{"compound": "monoclinic HfO2", "space_group": "No. 14", "system": "fluorine interstitial defect adjacent to a calcium atom occupying a hafnium lattice site (F_i–Ca_Hf), μ_tot(q = -2) = 1 μB, μ_tot(q = -3) = 0 μB, q = -2 in a metastable atomic configuration", "method": "hybrid DFT (HSE06)", "remark": "one charge is never the lowest (negative U); such values missed their lab check", "effective mode energy in charge state -2, one-dimensional -2/-3 configuration coordinate [meV]": 30, "structural relaxation energy of the q = -3 state from the atomic positions of the q = -2 state [eV]": 1.75, "electron–phonon coupling strength (Huang–Rhys factor) in charge state -3, from the geometry of charge state -2": 49, "effective mode energy in charge state -3, one-dimensional -2/-3 configuration coordinate [meV]": 32, "emission linewidth at 0 K for electron capture by the -2 charge state [eV]": 0.64}
{"compound": "4H-SiC", "system": "titanium atom occupying a silicon lattice site adjacent to a silicon-on-carbon antisite (TiSi–SiC), 4H polytype, charge +3, spin 1/2, on the quasi-cubic site of C and the quasi-cubic site of Si, about Cs symmetry, nucleus: Si with 3 C at 1.87 to 1.91 Å, 2.65 Å from the atom with the most spin, mean of 2 alike", "method": "r2SCAN on HSE06 geometries", "remark": "the ground state is unsure; the isotropic part lacks core polarization", "²⁹Si isotropic hf coupling (A_xx + A_yy + A_zz)/3 [MHz]": -51.7, "²⁹Si anisotropic hyperfine parameter b (with A∥ = a + 2b) [MHz]": -13.7}
{"compound": "a free-standing (0001) film of 6 cation layers cut from wurtzite (P63mc) AlN", "system": "2×2 cell, with 1 × (F⁻ added on the positive face and H⁺ added on the negative face) per 33 Å² cell, faces named by its polarization as cut", "method": "PBEsol on r2SCAN+rVV10 geometries", "remark": "not checked against measurements; the film left that phase as it relaxed, and what it became depends on the search", "slab energy in excess of the bulk crystal and free HF at 0 K, divided by the total area of both surfaces [J m⁻²]": 1.661, "energy above the bulk hexagonal wurtzite phase (P63mc) plus free HF at 0 K [meV per cation]": 288.0}
{"compound": "CH3CH(CH3)OH adsorbed on Mo(110) precovered with 2.9 (CH3)3CN per nm²", "system": "1.75 nm² cell", "method": "rev-vdW-DF2", "net QTAIM charge on the adsorbate [e]": -0.06, "work function change upon adsorption, ΔΦ [eV]": -0.26, "highest adsorbate normal-mode frequency (harmonic approximation) [cm^-1]": 3351}
{"compound": "adsorbate-free Ir(111)", "system": "band of the antisymmetric C-H stretch of CH3 bonded to Si (6 modes per cell) at the reacting site before the step Cl* + SiMe3* → SiMe3Cl (earlier: SiMe3Cl dissociates at its bond to Cl), 1.0 nm² surface cell", "method": "r2SCAN+rVV10", "remark": "such values missed their lab check in r2SCAN+rVV10", "harmonic band position averaged over modes with intensities as weights [cm^-1]": 3062, "ν_anh (Morse estimate) [cm^-1]": 2931, "ν̃_harm with H replaced by ²H [cm^-1]": 2264}
{"compound": "a single Fe adatom on Nb(110)", "method": "RPBE", "remark": "the same calculation in r2SCAN+rVV10 missed its lab check on barriers; functionals disagree on its spin", "ΔE_hop, easy direction [eV]": 0.309}
{"compound": "Ge", "space_group": "Fd-3m", "system": "Pd on Ge's site at the 90° Shockley partial, Burgers vector 1/6⟨112⟩, line along ⟨110⟩, glide plane (111), core structure: glide set, with the double-period reconstruction, one defect per 16.1 Å of line", "method": "HSE06 on r2SCAN geometries", "remark": "the same calculation in r2SCAN missed its lab check in Si; an electronic state is unsure", "binding energy to the dislocation (positive = attractive) at a Fermi level 0.04 eV above the VBM [eV]": 1.06, "binding energy to the dislocation (positive = attractive) at a Fermi level 0.61 eV above the VBM [eV]": 1.53}
{"compound": "amorphous SiO2 surface model (OH coverage = 4.1 nm⁻²)", "system": "band of the scissor of CH2 bonded to C and O (mixed with the antisymmetric deformation of CH3 bonded to C; one mode per cell) at the reacting site after the step O-H* + SiMe3(OEt) → O-SiMe2(OEt)* + CH4, 1.5 nm² surface cell", "method": "rev-vdW-DF2", "remark": "not checked against measurements; one small patch, and a learned potential made the glass; the product may have lower forms", "per-cell infrared absorption intensity for light polarized normal to the surface [km/mol]": 0.9}